{"formula": "Li2HCl", "sg": "R-3m", "case": "(11-20) face, t_film = 15.0 Å", "xc": "GGA-PBEsol", "slab thickness d between the centres of the outermost atoms [angstrom]": 14.05, "minimum atomic pair distance r_min [angstrom]": 1.917}
{"formula": "FeSr2H6", "sg": "Fm-3m", "case": "(1 1 1) face, t_film = 12.9 Å", "xc": "GGA-PBE", "remark": "doubtful", "slab thickness d between the centres of the outermost atoms [angstrom]": 10.59, "minimum atomic pair distance r_min [angstrom]": 1.617}
{"formula": "t-Te", "case": "(0001) face, t_film = 17.9 Å", "xc": "GGA-PBE", "slab thickness d between the centres of the outermost atoms [angstrom]": 15.20}
{"formula": "Au2Cs2Br3Cl3", "sg": "Fmm2", "case": "(1 1 0) face, t_film = 8.0 Å", "xc": "GGA-PBE", "slab thickness d between the centres of the outermost atoms [angstrom]": 6.984}
{"formula": "GaInS3", "sg": "C2/m", "case": "(0 0 1) face, t_film = 7.0 Å", "xc": "r²SCAN", "remark": "doubtful: a label or description may not fit the structure that was computed", "slab thickness d between the centres of the outermost atoms [angstrom]": 7.121}
{"formula": "NaSbTe2", "sg": "P3m1", "case": "(11-20) face, t_film = 13.0 Å", "xc": "GGA-PBEsol", "slab thickness d between the centres of the outermost atoms [angstrom]": 11.35}
{"formula": "AlH3", "sg": "Pnnm", "case": "(010) surface, 11.1 Å film", "xc": "GGA-PBE", "slab thickness d between the centres of the outermost atoms [angstrom]": 10.60, "minimum atomic pair distance r_min [angstrom]": 1.607}
{"formula": "stishovite (SiO2)", "sg": "P42/mnm", "case": "(0 0 1) face, t_film = 5.4 Å", "xc": "GGA-PBE", "remark": "doubtful", "slab thickness d between the centres of the outermost atoms [angstrom]": 6.141}
{"formula": "GdH3O3", "sg": "P63/m", "case": "(0001) face, t_film = 7.2 Å", "xc": "GGA-PBE", "slab thickness d between the centres of the outermost atoms [angstrom]": 6.971, "minimum atomic pair distance r_min [angstrom]": 0.970}
{"formula": "HInO2", "sg": "Pmn21", "case": "(100) surface, 6.6 Å film", "xc": "GGA-PBEsol", "slab thickness d between the centres of the outermost atoms [angstrom]": 5.332, "minimum atomic pair distance r_min [angstrom]": 1.063}
{"formula": "monoclinic NaOH", "case": "(0 1 0) face, t_film = 5.1 Å", "xc": "r²SCAN", "slab thickness d between the centres of the outermost atoms [angstrom]": 4.562, "minimum atomic pair distance r_min [angstrom]": 0.960}
{"formula": "NbTaCP", "sg": "P-6m2", "case": "(11-20) face, t_film = 8.1 Å", "xc": "GGA-PBE", "slab thickness d between the centres of the outermost atoms [angstrom]": 6.856}